DFT results

BaCaB2O5 (space group C2) by sX-LDA -> calculated bandgap energy 5.75 eV
Ti4ZnInN2 (space group P-6m2), -1% uniaxial strain along [1-100] by rMS-RPBEl -> density of states within about 0.2 eV of the Fermi energy 0.459 states/eV per atom
Al6CuPdBa2 (space group R-3m, no. 166) by HSE06 -> average volume per atom 22.8 Å3/atom
NaAgBr6 (space group R-3) by r2SCAN -> average volume per atom 29.5 Å3/atom
Fr2K3I2Br3 (space group C2/m) by DD-PBE0 -> calculated bandgap energy 6.35 eV
SnSc2O5 (space group Cmc21, no. 36) by rigid-ion Morse (force field) -> polycrystalline shear modulus in the Voigt-Reuss-Hill approximation 82.10 GPa, Young's modulus (Voigt–Reuss–Hill average) 209.0 GPa, ν_H 0.273, longitudinal acoustic velocity (polycrystalline average) 7.278 km/s, speed of sound (shear waves, polycrystal) 4.068 km/s, elastic Debye temperature θ_D 587.6 K
GaLaSeS (space group Pm, no. 6) by r2SCAN (remark: without LO-TO splitting) -> top zone-centre optical mode 230 cm⁻¹
AuRb2F (space group R-3m, no. 166) by LDA -> calculated bandgap energy 1.70 eV
alpha-SnS (space group Pnma), +1% biaxial strain in the (100) plane by HSEsol -> calculated direct band gap 1.726 eV [experimental value: unstrained SnS (orthorhombic, Pnma): smallest direct gap 1.3 eV (approximate)]
YAuIn5 (space group P4/mmm) by HSE06 -> E_form -0.35 eV per atom
AgYSrSe3 (space group Cmcm, no. 63) by PET-MAD-S 1.6+D3(BJ) (machine-learned potential) -> polycrystalline shear modulus in the Voigt-Reuss-Hill approximation 16.82 GPa, Young's modulus (Voigt–Reuss–Hill average) 45.32 GPa, ν_H 0.347, longitudinal acoustic velocity (polycrystalline average) 3.544 km/s, speed of sound (shear waves, polycrystal) 1.716 km/s, elastic Debye temperature θ_D 195.7 K
antifluorite dipotassium sulfide by LDA -> B_0 24 GPa